Calculated properties

- CdBe4S2Se3 in Imm2, -3% uniaxial strain along [010]: SCAN+rVV10 strain energy E$_s$ 6.728 meV per atom, uniaxial normal stress (compression negative) -4.126 GPa